First-principles data

Compound  Case  Theory  Remark  Average cant angle of the tails, measured from the surface normal [deg]
Ge(111), with one H on each top Ge atom  ordered monolayer of the alkyne C20H38 (Ge-H* + R-C≡CH → Ge-CH=CHR*, R = octadecyl), 4.81 molecules per nm², 2 per cell  rev-vdW-DF2  this kind of calculation missed its lab check; such tilts were far too large  34.5
bare GaN(10-10) surface  ordered monolayer of the carboxylic acid C8H8O2 (R-COOH → RCOO* + H*, R = benzyl, H* on a surface anion), 4.06 molecules per nm², 2 per cell  rev-vdW-DF2  this kind of calculation missed its lab check; such tilts were far too large  51